Calculated properties

[r2SCAN+rVV10] CdPtMgLi [F-43m, #216]: formation energy = -0.55 eV per atom
[r2SCAN+rVV10] phosphoryl fluoride [P-3m1, #164]: formation energy = -2.67 eV per atom
[r2SCAN] BiSrO2I [Cmcm, #63]: formation energy = -2.02 eV per atom
[r2SCAN+rVV10] MgSn2Sb2 [Cmc21]: formation energy = -0.03 eV per atom
[r2SCAN+rVV10] OsPTe [P21/c, #14]: formation energy = -0.44 eV per atom
[r2SCAN+rVV10] Ge3SeS5 [P31m, #157]: formation energy = -0.26 eV per atom
[r2SCAN] elpasolite Cs2NaYF6 [Fm-3m]: formation energy = -3.60 eV per atom
[r2SCAN] CaLaO3F [Cm, #8]: formation energy = -3.00 eV per atom
[r2SCAN+rVV10] Zn3Ge2Te5 [R3m, #160]: formation energy = -0.32 eV per atom
[r2SCAN] Ti4Ag9C3 [R-3m]: formation energy = -0.37 eV per atom
[r2SCAN] Cu2SrP2 [I4/mmm, #139]: formation energy = -0.64 eV per atom
[HSE06] LaNa6Sb3 [R-3m, #166]: formation energy = -0.66 eV per atom